First-principles data

Crystal  Symmetry  Case  Method  Remark  Result
IrO6Sr4  R-3c  substitutional Se on the O site (SeO), 1/24 substitution  PBEsol  -  ΔE_sub 3.35 eV
La2O7Si2 (110) surface  C2/m  11.4 Å thick film  HSE06  -  theoretical band gap 5.36 eV
MnAl2  Fddd  (010) surface, 7.9 Å film  r²SCAN  doubtful  surface energy σ 1.56 J/m^2
AgBaCuSb2  P4/nmm  -  TM  -  average DOS within approximately ±0.2 eV of the Fermi level 0.378 states/eV per atom